- Zr3TiN2 (Amm2), (010) surface, 7.7 Å film: r²SCAN surface energy 2.30 J/m²
- (101)-oriented CuAl2-type NiTa2 surface (I4/mcm), 9.4 Å thick film: EAM (force field) surface energy 2.29 J/m²
- CaSr3 intermetallic (Pm-3m), (111) slab, 13.6 Å thick film: PBEsol (remark: doubtful: it includes the strain energy of another functional's geometry) surface energy 0.39 J/m²
- CuZr2 (I4/mmm), (110) surface, 6.8 Å film: EAM (force field) surface energy 1.27 J/m²
- rutile TiO2 (P42/mnm), (001) surface, 7.4 Å film: vdW-DF (remark: doubtful: it includes the strain energy of another functional's geometry) surface energy 1.72 J/m² [experimental value: TiO2 (rutile, P42/mnm): mean surface energy 2.2 J/m² (anhydrous surface)]
- Ti2CN (P4/mmm), (110) surface, 4.2 Å film: PBEsol surface energy 1.81 J/m²
- Ti2SO (Imm2), (010) surface, 6.1 Å film: PBE surface energy 1.53 J/m²
- PdSi (Pmmn), (001) surface, 15.0 Å film: WC (remark: doubtful: it includes the strain energy of another functional's geometry) surface energy 1.18 J/m²
- epsilon-FeSi (P213), (001) surface, 8.8 Å film: r²SCAN surface energy 2.04 J/m²
- (11-20)-oriented AlIn2As2Sb surface (P3m1), 4.3 Å thick film: PET-OMAD-S (machine-learned potential) surface energy 0.43 J/m²
- HfMoSi (hafnium molybdenum silicide) (Pnma), (001) slab, 8.1 Å thick film: PBEsol surface energy 2.67 J/m²
- PtNiGe2 (platinum nickel germanide) (P21/m), (010) slab, 7.2 Å thick film: PBE (remark: doubtful: it includes the strain energy of another functional's geometry) surface energy 1.28 J/m²
- NbRu2Al (Fm-3m), (110) surface, 6.4 Å film: LDA surface energy 2.90 J/m²
- (11-20)-oriented ScLuPCl surface (R3m), 7.6 Å thick film: MACE-MPA-0 (machine-learned potential) surface energy 0.94 J/m²
- TaNbP2 (tantalum niobium phosphide) (Pmm2), (010) slab, 14.9 Å thick film: MACE-MPA-0 (machine-learned potential) surface energy 2.36 J/m²
- PtCu6 intermetallic (C2/m), (100) slab, 4.3 Å thick film: MEAM (force field) surface energy 1.19 J/m²
- (11-20)-oriented GaInPAs surface (P3m1), 6.1 Å thick film: PBEsol surface energy 0.55 J/m²
- VNbO4 (vanadium niobium oxide) (Imm2), (100) slab, 8.0 Å thick film: PBE surface energy 0.46 J/m²
- (100)-oriented Ge2Si5C surface (I-4), 5.3 Å thick film: PET-OMat-S (machine-learned potential) surface energy 1.10 J/m²
- WRuO4 (tungsten ruthenium oxide) (P-421m), (100) slab, 9.5 Å thick film: PBEsol surface energy 1.50 J/m²
- (001)-oriented face-centered cubic Zn surface, 5.8 Å thick film: PET-OMat-S (machine-learned potential) surface energy 0.78 J/m² [experimental value: Zn (P63/mmc): mean surface energy 0.83 J/m² (at melting point)]
- Ta3Ge5Si (C2), (001) surface, 13.5 Å film: r²SCAN (remark: doubtful: it includes the strain energy of another functional's geometry) surface energy 1.84 J/m²
- NbW2SiGe5 (Cm), (010) surface, 9.3 Å film: r²SCAN (remark: doubtful: it includes the strain energy of another functional's geometry) surface energy 1.89 J/m²
- PtPdTe4 (P21/c), (010) surface, 9.9 Å film: WC (remark: doubtful: it includes the strain energy of another functional's geometry) surface energy 0.44 J/m²